Simulation summary

[HSE] NbMo3 (#123): DOS near EF (about ±0.4 eV) = 0.415 states/eV per atom
[HSE] ordered Cd0.375Zn0.625S0.625Se0.375 (#8), neutral Zn vacancy (site 4 of 5), periodic cell with 32 atoms (remark: doubtful: the moment doesn't fit the electron count, so bands are partly filled on this k-mesh): theoretical maximum bandgap in the neighbourhood of the Fermi energy = 1.990 eV, theoretical gap between the highest occupied and lowest unoccupied levels = 0.000 eV, total spin magnetic moment of the cell = 1 Bohr magnetons, max. atomic spin moment ms = 0.247 Bohr magnetons
[B1WC] Hf3SnO8 (#3), P substituting for O (site 1 of 4), substituted fraction x = 1/16: theoretical maximum bandgap in the neighbourhood of the Fermi energy = 1.225 eV, theoretical gap between the highest occupied and lowest unoccupied levels = 1.003 eV, total spin magnetic moment of the cell = 0.992 Bohr magnetons, max. atomic spin moment ms = 0.354 Bohr magnetons
[r²SCAN] YLuNBi (P4/nmm): volume = 22.8 A^3/atom
[HSE] K3In2Br5(1 1 0) surface (#139), slab thickness = 6.5 Å: IP = 5.26 eV
[HSE] SrMg2WN4 (#31), neutral Mg self-interstitial, periodic cell with 32 atoms: theoretical maximum bandgap in the neighbourhood of the Fermi energy = 2.107 eV, theoretical gap between the highest occupied and lowest unoccupied levels = 0.821 eV
[rev-vdW-DF2] TiMo2Al2(1 0 0) surface (#127), slab thickness = 6.7 Å (remark: doubtful: it includes the strain energy of another functional's geometry): surface formation energy = 2.77 J m⁻²
[r2SCAN+SOC] Sc3As2Te (#194), Br substituting for Te, substituted fraction x = 1/8 (remark: doubtful: it includes the strain energy of another functional's geometry): ΔE_sub = 0.21 eV
[HSE] Cs12Pt6CP11 (P1): theoretical maximum bandgap in the neighbourhood of the Fermi energy = 0.864 eV, theoretical gap between the highest occupied and lowest unoccupied levels = 0.864 eV, max. atomic spin moment ms = 0.229 Bohr magnetons
[GGA-PBEsol] LiAgCl2 (#115): theoretical maximum bandgap in the neighbourhood of the Fermi energy = 2.437 eV, theoretical gap between the highest occupied and lowest unoccupied levels = 2.437 eV
[GGA-PBEsol] InCrFBr2 (P4/mmm), neutral In-on-Cr antisite, 30-atom cell: DOS near EF (about ±0.4 eV) = 0.147 states/eV per atom, total spin magnetic moment of the cell = 18.98 Bohr magnetons, max. atomic spin moment ms = 3.133 Bohr magnetons
[r²SCAN] Ta2WAlC2 (#156), neutral Al vacancy (next to 6 Al, 3 Ta and 3 W), periodic cell with 48 atoms: average displacement of first-nearest-neighbor atoms away from the defect site = -0.010 Å, maximum host-atom displacement = 0.191 Å
[AM05] Au3Ag8(1 0 0) surface (#12), slab thickness = 8.7 Å: work function φ = 4.07 eV
[GGA-PBEsol] ScPd6Pb2 (#189): single-crystal elastic constant C33 = 149.9 GPa, single-crystal elastic constant C44 = 32.34 GPa, Poisson's ratio νH in the Hill approximation = 0.373, speed of sound (longitudinal, polycrystalline) = 3.909 km/s, polycrystalline transverse sound velocity = 1.757 km/s, θD from elastic constants = 228.8 K
[HSE] CdBiSb(11-20) surface (#156), slab thickness = 10.6 Å: work function φ = 4.39 eV
[r2SCAN+rVV10] Pd2Ni2AgIn5(11-20) surface (#156), slab thickness = 6.6 Å (remark: doubtful): DOS near EF (about ±0.2 eV) = 0.545 states/eV per atom
[r²SCAN] IrAl5 (#140), neutral Ir self-interstitial, 48-atom simulation cell, Al-rich chemical potentials: E_form = 1.51 eV
[GGA-PBEsol] ordered Ba0.5Sr0.5, slab cut parallel to the (001) plane, ca. 10 Å thick, outermost barium exchanged for lanthanum: DOS near EF (about ±0.2 eV) = 1.844 states/eV per atom
[GGA-PBEsol] Li2ZnSiS2Te2 (#5): theoretical energy gap = 1.74 eV
[r²SCAN] Mg2RuPt9 (#123), Co substituting for Ru, substituted fraction x = 1/4: DOS spin polarization near EF = 5.02 %, max. atomic spin moment ms = 2.334 Bohr magnetons
[DD-RSH-CAM] TiSiC2 (#160): theoretical maximum bandgap in the neighbourhood of the Fermi energy = 1.528 eV, theoretical gap between the highest occupied and lowest unoccupied levels = 1.528 eV
[DFT-LDA] ordered In0.375Ga0.625Sb (#156), Cd substituting for Ga (site 1 of 5), substituted fraction x = 1/15 (remark: doubtful: it includes the strain energy of another functional's geometry): ΔE_sub = 0.34 eV
[GGA-PBEsol] Zn3SnSi2O9 (#5): me* = 0.41 mₑ
[HISS] Sr2AuN(11-20) surface (#166), slab thickness = 5.7 Å: IP = 3.02 eV
[PET-OMat-S (machine-learned potential)] WMo3Se4Te4 (Pmm2), Fe substituting for Mo (site 3 of 3), 1 in 6 (remark: doubtful: it includes the strain energy of another functional's geometry): ΔE_sub = 1.46 eV
[sX-LDA] ordered Sr0.5Ca0.5Te2(1 0 0) surface (#125), slab thickness = 6.8 Å: IP = 5.76 eV
[r²SCAN] Ag7Al (#12), neutral Ag vacancy (next to 12 Ag), periodic cell with 32 atoms: DOS near EF (about ±0.4 eV) = 0.286 states/eV per atom
[HSE12] MgPbF6(11-20) surface (#148), slab thickness = 10.6 Å: IP = 11.26 eV
[GGA-PBEsol] ordered Sc2Ga0.5Al0.5N(11-20) surface (#187), slab thickness = 6.4 Å (remark: doubtful): DOS near EF (about ±0.2 eV) = 0.830 states/eV per atom
[r²SCAN] In8Al4P6SbAs5 (Cm): ΔHf = -0.42 eV per atom
[r²SCAN] Mo6NiRh (Pm-3): incompressibility = 271 GPa
[WC] SrPd2Bi (R-3m), Mg substituting for Bi, 1 in 8 (remark: doubtful: it includes the strain energy of another functional's geometry): ΔE_sub = -0.03 eV